Simulation summary

Y2ScIn3 (P4/mmm) | DFT (PBE) | V/N: 25.3 Å³/atom